DFT results

- FePt₂Ni in P4/mmm, ε_biax = -0.75% in the (001) plane: DFT-r2SCAN magnetic moment per atom 1.28 μB per atom
- scandium dioxide in I4₁/amd: HISS volume per atom 13.8 Å³/atom
- MgIn₅O₈ in F4̄3m: MACE-MPA-0 (machine-learned potential) E_form -1.81 eV per atom
- TiW₂ in Fd3̄m: DFT-PBEsol volume per atom 16.9 Å³/atom
- DyPo in R3̄m: DFT-PBEsol lattice parameter a 4.460 Å, c 11.14 Å, ρ 9.640 g/cm³, average nearest-neighbor distance 3.175 Å
- NbCo₃Al₂ in P4/mmm: DFT-r2SCAN DOS near E_F (about ±0.2 eV) 0.459 states/eV per atom
- CsZn₄N₂As in P4/mmm: MS0 volume per atom 17.6 Å³/atom
- TiRuNi2Ge2 in P4mm: PET-OMat-S (machine-learned potential) c44 42.64 GPa, ν (Hill average) 0.400
- Zr3PdNiCuAl3 in P-6: DFT-HSE06 DOS near E_F (about ±0.2 eV) 0.422 states/eV per atom
- Sr₂ZrTaO₆ in Fm3̄m: DFT-PBEsol lowest zone-center optical phonon frequency (negative if imaginary) -134.9 cm-1
- ordered Mg₀.₇₅Zn₀.₂₅S in P4̄3m: DFT-r2SCAN average electron effective mass 0.26 m₀
- MoAu₄ in C2/m, ε_biax = +1% in the (010) plane: rMS-RPBEl magnetic moment per atom 0.00 μB per atom
- Ga₂Al₄AsSb₅ in P3m1: DFT-PBEsol c33 108.5 GPa, c44 27.45 GPa, ν (Hill average) 0.265, calculated Vickers hardness (empirical relation) 4.673 GPa, aggregate compressional wave velocity V_P 4.586 km s⁻¹, polycrystalline shear wave velocity 2.592 km s⁻¹
- Y₄AuAsSe₂ in P2/m: DFT-r2SCAN DOS near E_F (about ±0.2 eV) 0.534 states/eV per atom
- BaLiBi in P6₃/mmc: DFT-PBEsol volume per atom 32.1 Å³/atom
- kesterite CZSiS in I4̄: DFT-PBEsol compression modulus 90 GPa